Mn4Pd8MgGaBi2 (space group C2/m) was studied in DFT-PBEsol, where its E_f equals -0.26 eV/atom.